amorphous HfO2 with 6.7 OH per nm², reaction O-H* + GaMe3 → O-GaMe2* + CH4 (GaMe3 = trimethylgallium) at a full inhibitor layer of butanethiol (bound by BuSH + OH* → C4H9S* + H2O; 3.3 per nm²), 1.19 nm² cell, gas at 10 Pa by transition-state theory on optB88-vdW//r2SCAN+rVV10 (remark: not checked against measurements; one patch of a glass that a learned potential made; with estimated vibrations) -> log10 of the net rate per site in s⁻¹, ignoring competing reactions (150 °C) -5.2, log10 of the net rate per site in s⁻¹, ignoring competing reactions (250 °C) -4.7, log10 of the net rate per site in s⁻¹, ignoring competing reactions (350 °C) -4.4
bare Cu(111), reaction C3H7O* + H2 → iPrOH + H* at a full inhibitor layer of isopropanol (bound by iPrOH → C3H7O* + ½ H2; 3.4 per nm²), 1.48 nm² cell, gas at 10 Pa by transition-state theory on optB88-vdW//r2SCAN+rVV10 (remark: r2SCAN+rVV10 missed its lab check on layers' densities and losses) -> log10 of the net rate per site in s⁻¹, ignoring competing reactions (150 °C) -3.8, log10 of the net rate per site in s⁻¹, ignoring competing reactions (250 °C) -2.5, log10 of the net rate per site in s⁻¹, ignoring competing reactions (350 °C) -1.7, log10 of the net rate per site in s⁻¹, ignoring competing reactions (450 °C) -1.1
hydroxylated monoclinic ZrO2(-111), with 4.5 bridging OH per nm², reaction O-H* + Zr(NMe2)4 → O-Zr(NMe2)3* + HNMe2 (Zr(NMe2)4 = tetrakis(dimethylamido)zirconium) at a full inhibitor layer of butanethiol (bound by BuSH + OH* → C4H9S* + H2O; 3.0 per nm²), 1.33 nm² cell, gas at 10 Pa by transition-state theory on optB88-vdW//r2SCAN+rVV10 (remark: not checked against measurements; an unconfirmed saddle; other bonds change too; the true top may be higher; with estimated vibrations) -> log10 of the net rate per site in s⁻¹, ignoring competing reactions (150 °C) 3.1, log10 of the net rate per site in s⁻¹, ignoring competing reactions (250 °C) 1.2, log10 of the net rate per site in s⁻¹, ignoring competing reactions (350 °C) -0.2
clean C54-TiSi₂(001), reaction Hf(NMe2)4 → C8H23HfN4* + H* (by C-H scission; Hf(NMe2)4 = tetrakis(dimethylamido)hafnium) at a full inhibitor layer of aniline (bound by aniline → C6H6N* + H*; 4.5 per nm²), cell footprint 1.57 nm², gas pressure set to 10 Pa by transition-state theory on r2SCAN+rVV10 (remark: not checked against measurements; a higher saddle may lie on the way; assumes that the H is carried off; the inhibitors move aside, over an unknown barrier; the slab has a lower form; with estimated vibrations) -> log10 of the net rate per site in s⁻¹, ignoring competing reactions (150 °C) -31.4, log10 of the net rate per site in s⁻¹, ignoring competing reactions (250 °C) -26.8, log10 of the net rate per site in s⁻¹, ignoring competing reactions (350 °C) -23.7
amorphous Al2O3 with 7.2 OH per nm², reaction O-[C10H23Si]* + MoO2Cl2 → O-MoOCl2(O[C10H23Si])* at a full inhibitor layer of (dimethylamino)dimethyl(octyl)silane (bound by SiMe2(nOct)(NMe2) + H* → SiC10H23* + C2H7N; 2.7 per nm²), less one molecule per cell,, 1.11 nm² cell, gas at 10 Pa by transition-state theory on r2SCAN+rVV10 (remark: not checked against measurements; one patch of a glass that a learned potential made; the product can fall back, so it assumes a further step that takes 1 s; the slab has a lower form; with estimated vibrations) -> log10 of the net rate per site in s⁻¹, ignoring competing reactions (250 °C) -6.8, log10 of the net rate per site in s⁻¹, ignoring competing reactions (400 °C) -8.6, log10 of the net rate per site in s⁻¹, ignoring competing reactions (550 °C) -9.8
clean W(110), reaction Hf(MeCp)2Me2 → C14H19Hf* + H* (by C-H scission; Hf(MeCp)2Me2 = dimethylbis(methylcyclopentadienyl)hafnium) at a full inhibitor layer of acetylacetone (enol) (bound by Hacac → C5H7O2* + ½ H2; 2.7 per nm²), less one molecule per cell,, cell footprint 1.48 nm², gas pressure set to 10 Pa by transition-state theory on optB88-vdW//r2SCAN+rVV10 (remark: not checked against measurements; assumes that the H is carried off; with estimated vibrations) -> log10 of the net rate per site in s⁻¹, ignoring competing reactions (150 °C) 3.5, log10 of the net rate per site in s⁻¹, ignoring competing reactions (250 °C) 3.8, log10 of the net rate per site in s⁻¹, ignoring competing reactions (350 °C) 2.9
clean TiN(100), reaction [CH3O3S]* + MoCl5 → Cl* + [CH3O3S]MoCl4* at a full inhibitor layer of methanesulfonic acid (bound by MeSO3H → CH3SO3* + ½ H2; 5.6 per nm²), less one molecule per cell,, cell footprint 1.78 nm², gas pressure set to 10 Pa by transition-state theory on optB88-vdW//r2SCAN+rVV10 (remark: not checked against measurements; each molecule is taken to wait as the bound ion; from a constrained structure, not a true saddle; the adsorbed precursor is ionized, so this holds only at about one per cell; the final products' energy is unknown; with estimated vibrations) -> log10 of the net rate per site in s⁻¹, ignoring competing reactions (250 °C) -28.8, log10 of the net rate per site in s⁻¹, ignoring competing reactions (400 °C) -22.7, log10 of the net rate per site in s⁻¹, ignoring competing reactions (550 °C) -19.0
Ru(0001)-(2×2)-O (0.25 ML, hcp sites), reaction Ru(EtCp)2 → C14H17Ru* + H* (by C-H scission, on the surface's metal atoms; Ru(EtCp)2 = bis(ethylcyclopentadienyl)ruthenium) at a full inhibitor layer of (dimethylamino)trimethylsilane (bound by SiMe3(NMe2) → SiC3H9* + C2H6N*; 1.1 per nm²), less one molecule per cell,, cell footprint 1.76 nm², gas pressure set to 10 Pa by transition-state theory on optB88-vdW//r2SCAN+rVV10 (remark: not checked against measurements; assumes that the H is carried off; with estimated vibrations) -> log10 of the net rate per site in s⁻¹, ignoring competing reactions (150 °C) 4.2, log10 of the net rate per site in s⁻¹, ignoring competing reactions (250 °C) 4.1, log10 of the net rate per site in s⁻¹, ignoring competing reactions (350 °C) 4.1
wurtzite CoO(0001) with 5.7 bridging OH per nm² (a model of cobalt's native oxide), reaction O-H* + HfCl4 → O-HfCl3* + HCl at a full inhibitor layer of 3-hexyne (bound by hexyne + H* → C6H11*; 2.8 per nm²), 1.40 nm² cell, gas at 10 Pa by transition-state theory on rev-vdW-DF2//r2SCAN+rVV10 (remark: not checked against measurements; from a constrained structure, not a true saddle; the separated products may be too high; the true top may be higher; this method nearly closes the oxide's gap; with estimated vibrations) -> log10 of the net rate per site in s⁻¹, ignoring competing reactions (150 °C) -8.1, log10 of the net rate per site in s⁻¹, ignoring competing reactions (250 °C) -6.7, log10 of the net rate per site in s⁻¹, ignoring competing reactions (350 °C) -5.8
native-oxide model for ruthenium consisting of a disordered RuO₂ layer on Ru(0001) with 3.8 OH per square nanometre, reaction Ru(tmm)(CO)3 → Ru(tmm)(CO)2* + CO (Ru(tmm)(CO)3 = tricarbonyl(trimethylenemethane)ruthenium) at a full inhibitor layer of pyridine (bound by pyridine → pyridine*; 1.9 per nm²), cell footprint 1.57 nm², gas pressure set to 10 Pa by transition-state theory on optB88-vdW//r2SCAN+rVV10 (remark: not checked against measurements; from a constrained structure, not a true saddle; its electronic state is in doubt; one patch of a glass that a learned potential made; the reference layer relaxed to a lower form; the true top may be higher; with estimated vibrations) -> log10 of the net rate per site in s⁻¹, ignoring competing reactions (150 °C) -6.1, log10 of the net rate per site in s⁻¹, ignoring competing reactions (250 °C) -4.9, log10 of the net rate per site in s⁻¹, ignoring competing reactions (350 °C) -4.3
(101)-oriented α-cristobalite SiO₂ with single ≡Si–OH groups at a surface concentration of 4.9 nm⁻², reaction O-H* + MoCl5 → O-MoCl4* + HCl at a full inhibitor layer of (dimethylamino)trimethylsilane (bound by SiMe3(NMe2) + H* → SiC3H9* + C2H7N; 2.5 per nm²), less one molecule per cell,, cell footprint 1.63 nm², gas pressure set to 10 Pa by transition-state theory on HSE06-D3(BJ)//r2SCAN+rVV10 (remark: not checked against measurements; an unconfirmed saddle; with estimated vibrations) -> log10 of the net rate per site in s⁻¹, ignoring competing reactions (250 °C) 1.1, log10 of the net rate per site in s⁻¹, ignoring competing reactions (400 °C) 0.4, log10 of the net rate per site in s⁻¹, ignoring competing reactions (550 °C) 0.0
clean Mo(110), reaction Si(OH)(OtBu)3 → Si(OH)(OtBu)2* + OtBu* (Si(OH)(OtBu)3 = tris(tert-butoxy)(hydroxy)silane) at a full inhibitor layer of (dimethylamino)trimethylsilane (bound by SiMe3(NMe2) → SiC5H14N* + ½ H2; 2.0 per nm²), cell footprint 1.54 nm², gas pressure set to 10 Pa by transition-state theory on r2SCAN+rVV10 (remark: not checked against measurements; a higher saddle may lie on the way; a product has no bond to the surface, and might desorb; from a constrained structure, not a true saddle; other bonds change too; the inhibitors move aside, over an unknown barrier; the product can fall back, so it assumes a further step that takes 1 s; with estimated vibrations) -> log10 of the net rate per site in s⁻¹, ignoring competing reactions (150 °C) -40.4, log10 of the net rate per site in s⁻¹, ignoring competing reactions (250 °C) -35.9, log10 of the net rate per site in s⁻¹, ignoring competing reactions (350 °C) -32.8
Si(100)-(2×1), with one NH2 and one H on each dimer, and every NH2 on the same side of the row, reaction Si-H* + MoOCl4 → Si-MoOCl3* + HCl, 1.18 nm² cell, gas at 10 Pa by transition-state theory on r2SCAN+rVV10 (remark: this method missed its lab check on sticking probabilities; an electron probably moves on adsorption; with estimated vibrations) -> log10 of the net rate per site in s⁻¹, ignoring competing reactions (150 °C) 0.1, log10 of the net rate per site in s⁻¹, ignoring competing reactions (250 °C) 2.2, log10 of the net rate per site in s⁻¹, ignoring competing reactions (350 °C) 2.1, log10 of the net rate per site in s⁻¹, ignoring competing reactions (450 °C) 1.6
bare WC(0001), ending in W, reaction Hf(NEtMe)4 → Hf(NEtMe)3* + NEtMe* (Hf(NEtMe)4 = tetrakis(ethylmethylamido)hafnium), 0.88 nm² cell, gas at 10 Pa by transition-state theory on rev-vdW-DF2//r2SCAN+rVV10 (remark: this method missed its lab check on sticking probabilities; a lower, reacted state exists; crowded by its periodic images; the product can fall back, so it assumes a further step that takes 1 s; with estimated vibrations) -> log10 of the net rate per site in s⁻¹, ignoring competing reactions (150 °C) -8.6, log10 of the net rate per site in s⁻¹, ignoring competing reactions (250 °C) -7.2, log10 of the net rate per site in s⁻¹, ignoring competing reactions (350 °C) -6.2, log10 of the net rate per site in s⁻¹, ignoring competing reactions (450 °C) -5.5
wurtzite ZnO(0001) surface hydroxylated with 5.6 OH/nm² at bridging sites, reaction O-H* + HfCl4 → O-HfCl3* + HCl at a full inhibitor layer of (dimethylamino)trimethylsilane (bound by SiMe3(NMe2) + H* → SiC3H9* + C2H7N; 2.8 per nm²), less one molecule per cell,, cell footprint 1.44 nm², gas pressure set to 10 Pa by transition-state theory on ωB97M-V//r2SCAN+rVV10 (remark: not checked against measurements; from a constrained structure, not a true saddle; the polar slab has an unscreened field; the products lie above the transition state; with estimated vibrations) -> log10 of the net rate per site in s⁻¹, ignoring competing reactions (150 °C) -1.5, log10 of the net rate per site in s⁻¹, ignoring competing reactions (250 °C) 1.8, log10 of the net rate per site in s⁻¹, ignoring competing reactions (350 °C) 3.7
amorphous Si₃N₄ with 4.3 NH₂ and 4.3 NH per 100 Å² of surface, reaction N-H* + Ru(dmpd)2 → N-Ru(dmpd)* + Hdmpd (Ru(dmpd)2 = bis(2,4-dimethylpentadienyl)ruthenium), cell footprint 1.16 nm², gas pressure set to 10 Pa by transition-state theory on r2SCAN+rVV10 (remark: this method missed its lab check on sticking probabilities; an upper limit; its edge-sharing tetrahedra may be unusually reactive; one patch of a glass that a learned potential made; the slab has a lower form) -> log10 of the net rate per site in s⁻¹, ignoring competing reactions (150 °C) -5.3, log10 of the net rate per site in s⁻¹, ignoring competing reactions (250 °C) -4.7
bare Si-Co-Si-terminated CoSi₂(111) surface, reaction MoCl5 → MoCl4* + Cl*, cell footprint 1.10 nm², gas pressure set to 10 Pa by transition-state theory on r2SCAN+rVV10 (remark: this method missed its lab check on sticking probabilities; a lower, reacted state exists; the product can fall back, so it assumes a further step that takes 1 s) -> log10 of the net rate per site in s⁻¹, ignoring competing reactions (150 °C) 2.0, log10 of the net rate per site in s⁻¹, ignoring competing reactions (250 °C) 1.6, log10 of the net rate per site in s⁻¹, ignoring competing reactions (350 °C) 1.4, log10 of the net rate per site in s⁻¹, ignoring competing reactions (450 °C) 1.2
clean Co(0001), reaction CoCp(CO)2 → Co(CO)2* + C5H5* (CoCp(CO)2 = dicarbonyl(cyclopentadienyl)cobalt) at a full inhibitor layer of acetylacetone (enol) (bound by Hacac → C5H7O2* + ½ H2; 2.7 per nm²), less one molecule per cell,, cell footprint 1.47 nm², gas pressure set to 10 Pa by transition-state theory on rev-vdW-DF2//r2SCAN+rVV10 (remark: not checked against measurements; from a constrained structure, not a true saddle; other bonds change too; the product can fall back, so it assumes a further step that takes 1 s; with estimated vibrations) -> log10 of the net rate per site in s⁻¹, ignoring competing reactions (150 °C) -9.9, log10 of the net rate per site in s⁻¹, ignoring competing reactions (250 °C) -7.9, log10 of the net rate per site in s⁻¹, ignoring competing reactions (350 °C) -6.6
amorphous MoO₃ slab with a surface OH density of 4.1 per nm², modeling the native oxide on molybdenum, reaction O-H* + Ru(EtCp)2 → O-Ru(EtCp)* + EtCpH (Ru(EtCp)2 = bis(ethylcyclopentadienyl)ruthenium) at a full inhibitor layer of aniline (bound by aniline + OH* → C6H6N* + H2O; 2.7 per nm²), cell footprint 1.46 nm², gas pressure set to 10 Pa by transition-state theory on optB88-vdW//r2SCAN+rVV10 (remark: not checked against measurements; a higher saddle may lie on the way; a surface atom is drawn up, over an unknown barrier; no saddle was found; one patch of a glass that a learned potential made; the products lie above the transition state; with estimated vibrations) -> log10 of the net rate per site in s⁻¹, ignoring competing reactions (150 °C) -11.0, log10 of the net rate per site in s⁻¹, ignoring competing reactions (250 °C) -7.8, log10 of the net rate per site in s⁻¹, ignoring competing reactions (350 °C) -5.9
bare cubic TaN(100), distorted, reaction MoO2Cl2 → MoO2Cl* + Cl* at a full inhibitor layer of (dimethylamino)trimethylsilane (bound by SiMe3(NMe2) → SiC5H14N* + ½ H2; 1.9 per nm²), 1.54 nm² cell, gas at 10 Pa by transition-state theory on rev-vdW-DF2//r2SCAN+rVV10 (remark: not checked against measurements; an unconfirmed saddle; its electronic state is in doubt; the ideal slab's distortion is peculiar to this cell; the product can fall back, so it assumes a further step that takes 1 s; with estimated vibrations) -> log10 of the net rate per site in s⁻¹, ignoring competing reactions (250 °C) 0.6, log10 of the net rate per site in s⁻¹, ignoring competing reactions (400 °C) 0.6, log10 of the net rate per site in s⁻¹, ignoring competing reactions (550 °C) 0.7